Computed values

With rev-vdW-DF2//r2SCAN+rVV10, we obtain for the reaction O-H* + O-SiF3* → (O)2SiF2* + HF (later ligand exchange; following O-H* + SiF4 → O-SiF3* + HF; the grafted Si is bonded to one O of the surface) on amorphous SiO2 with a surface OH concentration of 4.1 per nm² (1.45 nm² cell) (remark: r2SCAN+rVV10 missed its lab check on barriers; a higher saddle may lie on the way; one patch of a glass that a learned potential made) an energy barrier of 0.87 eV and a reverse barrier from the adsorbed products of 0.46 eV.